rev-vdW-DF2 on r2SCAN+rVV10 geometries run on hydrogenated amorphous silicon carbide (SiC:H) with 42% H (modelled as Si40C44H60), reaction Si-CH3 + H2S → Si-SH + CH4 of one molecule with one Si-CH3 bond, at one 1.86 Å bond picked as typical, with the attacked Si bonded to 4 C, and the leaving C to 3 H and 1 Si at angles of 107°, 113° and 114° to the bond (remark: barely checked against measurements; the glass is a bond-switching model; probably about 0.2 eV too low, to judge by coupled cluster on molecules; the highest of 2 saddles) finished: energy of the transition state with respect to the separated reactants (free molecule and glass) = 2.41 eV, ΔE‡ relative to the molecule's lowest minimum beside the bond = 2.35 eV
rev-vdW-DF2 on r2SCAN+rVV10 geometries run on La2O3 in the amorphous state, reaction La-O + NH3 → La-NH2 + H-O of one molecule with one La-O bond, at one 2.36 Å bond picked as typical, with the attacked La bonded to 6 O, and the leaving O to 4 La at angles of 100°, 120° and 133° to the bond (remark: barely checked against measurements; a learned potential made the glass; other bonds change too; probably about 0.2 eV too low, to judge by coupled cluster on molecules; the search is unsure in glasses with a metal; the attacked bond doesn't fully break; a higher saddle may lie on the way) finished: energy of the transition state with respect to the separated reactants (free molecule and glass) = 1.15 eV
r2SCAN+rVV10 run on sp²-bonded amorphous phase of BN, reaction B-N + H2S → B-SH + H-N of one molecule with one B-N bond, at one 1.41 Å bond picked for a low transition state, with the attacked B bonded to 3 N, and the leaving N to 3 B at angles of 112° and 123° to the bond (remark: barely checked against measurements; the glass is a bond-switching model; other bonds change too; probably about 0.2 eV too low, to judge by coupled cluster on molecules; the highest of 2 saddles; the attacked bond doesn't fully break) finished: energy of the transition state with respect to the separated reactants (free molecule and glass) = 0.24 eV, ΔE‡ relative to the molecule's lowest minimum beside the bond = 0.75 eV
PBE0-D3(BJ) on r2SCAN+rVV10 geometries run on TiO2 in the amorphous state, reaction Ti-O + H2S → Ti-SH + H-O of one molecule with one Ti-O bond, at one 2.17 Å bond picked as typical, with the attacked Ti bonded to 6 O, and the leaving O to 3 Ti at angles of 102° and 112° to the bond (remark: barely checked against measurements; a learned potential made the glass; other bonds change too; probably about 0.2 eV too low, to judge by coupled cluster on molecules; the search is unsure in glasses with a metal; the attacked bond doesn't fully break; includes a lasting rearrangement of the glass) finished: energy of the transition state with respect to the separated reactants (free molecule and glass) = 3.25 eV
rev-vdW-DF2 on r2SCAN+rVV10 geometries run on amorphous SiO2 with one OH group to six Si (modelled as Si36O75H6), reaction Si-O + H2S → Si-SH + H-O of one molecule with one Si-O bond, lowest found in a search over such bonds (remark: barely checked against measurements; the glass is a bond-switching model; probably about 0.2 eV too low, to judge by coupled cluster on molecules) finished: energy of the transition state with respect to the separated reactants (free molecule and glass) = 0.89 eV
r2SCAN on r2SCAN+rVV10 geometries run on amorphous HfSiO4, reaction Si-O + NH3 → Si-NH2 + H-O of one molecule with one Si-O bond, lowest found in a search over such bonds (remark: barely checked against measurements; a learned potential made the glass; probably about 0.2 eV too low, to judge by coupled cluster on molecules; the search is unsure in glasses with a metal; the attacked bond doesn't fully break) finished: energy of the transition state with respect to the separated reactants (free molecule and glass) = 0.21 eV
PBE0-D3(BJ) on r2SCAN+rVV10 geometries run on amorphous Nb2O5, reaction Nb-O + HF → Nb-F + H-O of one molecule with one Nb-O bond, at one 1.9 Å bond picked as typical, with the attacked Nb bonded to 6 O, and the leaving O to 3 Nb at angles of 106° and 131° to the bond (remark: barely checked against measurements; a learned potential made the glass; probably about 0.2 eV too low, to judge by coupled cluster on molecules; the search is unsure in glasses with a metal; the attacked bond doesn't fully break) finished: energy of the transition state with respect to the separated reactants (free molecule and glass) = 0.39 eV
HSE06-D3(BJ)//r2SCAN+rVV10 run on monoclinic-phase HfO2(-111) with no adsorbates, reaction ZrCp(NMe2)3 → Zr(C5H5)(NMe2)2* + NMe2* (dissociative adsorption), 1.31 nm² cell (remark: r2SCAN+rVV10 missed its lab check on barriers) finished: ΔETS with reactants at infinite separation as reference = -2.25 eV, reverse activation energy = 1.43 eV
PBE0-D3(BJ) on r2SCAN+rVV10 geometries run on Si4O5N2 in the amorphous state, reaction Si-O + H2 → Si-H + H-O of one molecule with one Si-O bond, at one 1.69 Å bond picked for a low transition state, with the attacked Si bonded to 3 N and 1 O, and the leaving O to 2 Si at an angle of 94° to the bond (remark: barely checked against measurements; a learned potential made the glass; other bonds change too; probably about 0.2 eV too low, to judge by coupled cluster on molecules) finished: energy of the transition state with respect to the separated reactants (free molecule and glass) = 1.52 eV, ΔE‡ relative to the molecule's lowest minimum beside the bond = 1.62 eV
rev-vdW-DF2//r2SCAN+rVV10 run on OH-terminated α-Al2O3(0001) with a bridging-OH coverage of 15.3 per nm², reaction O-AlEt2* + O3 → O-AlEt(CH2CH2-OOOH)* (oxidant's insertion; following O-H* + AlEt3 → O-AlEt2* + C2H6; the grafted Al is bonded to one O and one OH of the surface), 1.37 nm² cell (remark: not checked against measurements; a barrierless path may exist; a lower path may exist; one determinant describes ozone poorly) finished: ΔETS with reactants at infinite separation as reference = -0.32 eV, reverse activation energy = 1.74 eV
r2SCAN+rVV10 run on densified a-SiO2, reaction Si-O + HCl → Si-Cl + H-O of one molecule with one Si-O bond, lowest found in a search over such bonds (remark: barely checked against measurements; the glass is a bond-switching model; probably about 0.2 eV too low, to judge by coupled cluster on molecules; a higher saddle may lie on the way) finished: energy of the transition state with respect to the separated reactants (free molecule and glass) = 0.62 eV
r2SCAN+rVV10 run on amorphous organosilica (SiCOH) with a quarter of its siloxane linkages replaced by Si-CH2-Si (represented by Si32C16O48H32), reaction Si-C + HBr → Si-Br + H-C of one molecule with one Si-C bond, at one 1.87 Å bond picked for a low transition state, with the attacked Si bonded to 2 O and 2 C, and the leaving C to 2 H and 2 Si at angles of 109°, 110° and 111° to the bond (remark: barely checked against measurements; the glass is a bond-switching model; probably about 0.2 eV too low, to judge by coupled cluster on molecules; the highest of 2 saddles) finished: energy of the transition state with respect to the separated reactants (free molecule and glass) = 0.88 eV, ΔE‡ relative to the molecule's lowest minimum beside the bond = 1.39 eV
rev-vdW-DF2//r2SCAN+rVV10 run on beta-Si3N4 (0001) surface, 6.0 NH2/nm² + 6.0 NH/nm², reaction N-H* + Co(iPr-amd)2 → N-Co(iPr-amd)* + HiPr-amd (first ligand exchange; iPr-amd = N,N'-diisopropylacetamidinato), 1.50 nm² cell (remark: r2SCAN+rVV10 missed its lab check on barriers; a higher saddle may lie on the way; a structure isn't fully relaxed) finished: ΔETS with reactants at infinite separation as reference = -0.09 eV
r2SCAN on r2SCAN+rVV10 geometries run on La2Si2O7 in the amorphous state, reaction La-O + H2 → La-H + H-O of one molecule with one La-O bond, at one 2.36 Å bond picked for a low transition state and for a low product, with the attacked La bonded to 7 O, and the leaving O to 3 La at angles of 109° and 110° to the bond (remark: barely checked against measurements; a learned potential made the glass; probably about 0.2 eV too low, to judge by coupled cluster on molecules; the search is unsure in glasses with a metal; the attacked bond doesn't fully break) finished: energy of the transition state with respect to the separated reactants (free molecule and glass) = 0.47 eV
rev-vdW-DF2 on r2SCAN+rVV10 geometries run on amorphous hydrogenated carbon (a-C:H) containing 36 at.% hydrogen (C96H54 model), reaction C-C + HBr → C-Br + H-C of one molecule with one C-C bond, at one 1.58 Å bond picked for a low transition state, with the attacked C bonded to 4 C, and the leaving C to 1 H and 2 C at angles of 110° and 125° to the bond (remark: barely checked against measurements; the glass is a bond-switching model; probably about 0.2 eV too low, to judge by coupled cluster on molecules; a higher saddle may lie on the way) finished: energy of the transition state with respect to the separated reactants (free molecule and glass) = 0.31 eV
r2SCAN on r2SCAN+rVV10 geometries run on amorphous Hf2Si2O5N2, reaction Hf-O + NH3 → Hf-NH2 + H-O of one molecule with one Hf-O bond, at one 2.02 Å bond picked for a low transition state, with the attacked Hf bonded to 6 O, and the leaving O to 2 Hf at an angle of 104° to the bond (remark: barely checked against measurements; a learned potential made the glass; other bonds change too; probably about 0.2 eV too low, to judge by coupled cluster on molecules; the search is unsure in glasses with a metal; includes a lasting rearrangement of the glass) finished: energy of the transition state with respect to the separated reactants (free molecule and glass) = 0.13 eV
PBE0-D3(BJ) on r2SCAN+rVV10 geometries run on Ta2O5 in the amorphous state, reaction Ta-O + CH3OH → Ta-OCH3 + H-O of one molecule with one Ta-O bond, lowest found in a search over such bonds (remark: barely checked against measurements; a learned potential made the glass; probably about 0.2 eV too low, to judge by coupled cluster on molecules; the search is unsure in glasses with a metal; the attacked bond doesn't fully break) finished: energy of the transition state with respect to the separated reactants (free molecule and glass) = 0.16 eV
r2SCAN on r2SCAN+rVV10 geometries run on HfAl2O5 in the amorphous state, reaction Hf-O + H2 → Hf-H + H-O of one molecule with one Hf-O bond, at one 1.93 Å bond picked for a low transition state, with the attacked Hf bonded to 7 O, and the leaving O to 2 Hf at an angle of 150° to the bond (remark: barely checked against measurements; a learned potential made the glass; probably about 0.2 eV too low, to judge by coupled cluster on molecules; the search is unsure in glasses with a metal; the attacked bond doesn't fully break) finished: energy of the transition state with respect to the separated reactants (free molecule and glass) = 1.52 eV, ΔE‡ relative to the molecule's lowest minimum beside the bond = 0.85 eV
r2SCAN+rVV10 run on methyl-terminated OSG (SiCOH) with Me/Si = 1.0 (Si22C22O33H66 cell), reaction Si-O + CH3OH → Si-OCH3 + H-O of one molecule with one Si-O bond, at one 1.63 Å bond picked as typical, with the attacked Si bonded to 3 O and 1 C, and the leaving O to 2 Si at an angle of 130° to the bond (remark: barely checked against measurements; the glass is a bond-switching model; probably about 0.2 eV too low, to judge by coupled cluster on molecules) finished: energy of the transition state with respect to the separated reactants (free molecule and glass) = 1.40 eV, ΔE‡ relative to the molecule's lowest minimum beside the bond = 1.89 eV
r2SCAN+rVV10 run on amorphous Si:H at 10 at.% H concentration (cell composition H12Si108), reaction Si-Si + H2S → Si-SH + H-Si of one molecule with one Si-Si bond, at one 2.36 Å bond picked as typical, with the attacked Si bonded to 4 Si, and the leaving Si to 4 Si at angles of 88°, 102° and 111° to the bond (remark: barely checked against measurements; a learned potential made the glass; other bonds change too; some cells of the glass have a lower form; probably about 0.2 eV too low, to judge by coupled cluster on molecules) finished: energy of the transition state with respect to the separated reactants (free molecule and glass) = 2.80 eV
PBE0-D3(BJ) on r2SCAN+rVV10 geometries run on amorphous GeO2, reaction Ge-O + HBr → Ge-Br + H-O of one molecule with one Ge-O bond, mean over 3 typical bonds (remark: barely checked against measurements; a learned potential made the glass; probably about 0.2 eV too low, to judge by coupled cluster on molecules; at some sites the attacked bond doesn't fully break; at some sites a higher saddle may lie on the way) finished: energy of the transition state with respect to the separated reactants (free molecule and glass) = 0.73 eV, ΔE‡ relative to the molecule's lowest minimum beside the bond = 1.04 eV
rev-vdW-DF2 on r2SCAN+rVV10 geometries run on Ta3N5 in the amorphous state, reaction Ta-N + NH3 → Ta-NH2 + H-N of one molecule with one Ta-N bond, mean over 2 typical bonds (remark: barely checked against measurements; a learned potential made the glass; probably about 0.2 eV too low, to judge by coupled cluster on molecules; the search is unsure in glasses with a metal; the molecule may have easier ways to react; at some sites the attacked bond doesn't fully break) finished: energy of the transition state with respect to the separated reactants (free molecule and glass) = 2.46 eV
PBE0-D3(BJ) on r2SCAN+rVV10 geometries run on La2Hf2O7 in the amorphous state, reaction Hf-O + H2 → Hf-H + H-O of one molecule with one Hf-O bond, at one 1.98 Å bond picked for a low transition state, with the attacked Hf bonded to 6 O, and the leaving O to 1 Hf and 2 La at angles of 106° and 128° to the bond (remark: barely checked against measurements; a learned potential made the glass; other bonds change too; probably about 0.2 eV too low, to judge by coupled cluster on molecules; the search is unsure in glasses with a metal; the attacked bond doesn't fully break; the energy may include a settling of the glass) finished: energy of the transition state with respect to the separated reactants (free molecule and glass) = 0.68 eV
r2SCAN+rVV10 run on amorphous As2Se3, reaction As-Se + NH3 → As-NH2 + H-Se of one molecule with one As-Se bond, mean over 3 typical bonds (remark: barely checked against measurements; a learned potential made the glass; probably about 0.2 eV too low, to judge by coupled cluster on molecules; at some sites the attacked bond doesn't fully break; a higher saddle may lie on the way; at some sites a higher saddle may lie on the way) finished: energy of the transition state with respect to the separated reactants (free molecule and glass) = 1.37 eV
r2SCAN+rVV10 run on amorphous SiOCN with 11 at.% H (Si40O40N18C10H14 model), reaction Si-O + HBr → Si-Br + H-O of one molecule with one Si-O bond, mean over 3 typical bonds (remark: barely checked against measurements; the glass is a bond-switching model; probably about 0.2 eV too low, to judge by coupled cluster on molecules; many such bonds gave no path; at some sites the attacked bond doesn't fully break; at some sites the search may have missed a lower form; at some sites a higher saddle may lie on the way) finished: energy of the transition state with respect to the separated reactants (free molecule and glass) = 2.11 eV, ΔE‡ relative to the molecule's lowest minimum beside the bond = 2.14 eV
HSE06-D3(BJ)//r2SCAN+rVV10 with a ωB97M-V cluster correction run on Si(111) with a full layer of Br, one on each top Si atom, etch step (*Si)3SiBr + Cl(g) → Si-Cl-Si, with the radical bridging the two atoms whose bond has parted (Cl• breaking the Si-Si back bond), 1.15 nm² cell (remark: r2SCAN+rVV10 missed its lab check on barriers; a higher saddle may lie on the way; a lower path may exist; any barrier to the etchant's arrival is left out; semilocal DFT tends to lower or remove radicals' barriers; the saddle covers only a later part of the step; without the halogen atom's spin-orbit coupling) finished: saddle-point energy relative to the separated reactants = 0.75 eV
r2SCAN+rVV10 run on Ge(100)-(2×1), with one H on each dimer atom, etch step (*Ge)GeBr3 + Br(g) → *Ge• + GeBr4(g) (Br• breaking the last Ge-Ge back bond; once the site has reacted with 2 HBr), 1.28 nm² cell (remark: this method missed its lab check on barriers; a barrierless path may exist; its electronic state is in doubt; semilocal DFT tends to lower or remove radicals' barriers; without the halogen atom's spin-orbit coupling) finished: saddle-point energy relative to the separated reactants = -0.60 eV
RPBE//r2SCAN+rVV10 run on otherwise H-covered InN(0001), reaction GaCH3(g) + NH2* → NH(GaH(CH3))* (insertion in a surface bond) at a surface In atom, H on three top atoms in four, a neighbouring In bears H, 1.30 nm² cell (remark: not checked against measurements; the path was followed in a higher electronic state; the surface rearranged as it relaxed) finished: ΔETS with reactants at infinite separation as reference = -0.19 eV, reverse activation energy = 0.68 eV
PBE0-D3(BJ) on r2SCAN+rVV10 geometries run on GeS2 in the amorphous state, reaction Ge-S + H2 → Ge-H + H-S of one molecule with one Ge-S bond, at one 2.26 Å bond picked as typical, with the attacked Ge bonded to 4 S, and the leaving S to 2 Ge at an angle of 82° to the bond (remark: barely checked against measurements; a learned potential made the glass; probably about 0.2 eV too low, to judge by coupled cluster on molecules) finished: energy of the transition state with respect to the separated reactants (free molecule and glass) = 2.07 eV, ΔE‡ relative to the molecule's lowest minimum beside the bond = 1.87 eV
r2SCAN+rVV10 run on Si2N2O in the amorphous state, reaction Si-N + CH3OH → Si-OCH3 + H-N of one molecule with one Si-N bond, at one 1.75 Å bond picked as typical, with the attacked Si bonded to 1 O and 3 N, and the leaving N to 3 Si at angles of 87° and 134° to the bond (remark: barely checked against measurements; a learned potential made the glass; other bonds change too; probably about 0.2 eV too low, to judge by coupled cluster on molecules; the attacked bond doesn't fully break) finished: energy of the transition state with respect to the separated reactants (free molecule and glass) = 2.82 eV
HSE06-D3(BJ)//r2SCAN+rVV10 run on Si0.5Ge0.5(100)-(2×1) slab with every dimer atom bonded to a single Cl, etch step (*Ge)2(*GeCl)SiCl + Cl(g) → (*Ge)2SiCl2 + *GeCl• (Cl• breaking the Si-Ge dimer bond, from the Si side), at a site where one Si atom starts bonded to Cl at 2.04, Ge at 2.38, Ge at 2.39, Ge at 2.46 Å, 1.22 nm² cell (remark: this method missed its lab check on barriers; its electronic state is in doubt; one random arrangement of the alloy; semilocal DFT tends to lower or remove radicals' barriers; without the halogen atom's spin-orbit coupling) finished: saddle-point energy relative to the separated reactants = -1.41 eV
r2SCAN on r2SCAN+rVV10 geometries run on Al2SiO5 in the amorphous state, reaction Al-O + NH3 → Al-NH2 + H-O of one molecule with one Al-O bond, at one 1.8 Å bond picked as typical, with the attacked Al bonded to 4 O, and the leaving O to 1 Si and 2 Al at angles of 92° and 138° to the bond (remark: barely checked against measurements; a learned potential made the glass; other bonds change too; probably about 0.2 eV too low, to judge by coupled cluster on molecules; the search is unsure in glasses with a metal) finished: energy of the transition state with respect to the separated reactants (free molecule and glass) = 3.00 eV, ΔE‡ relative to the molecule's lowest minimum beside the bond = 2.85 eV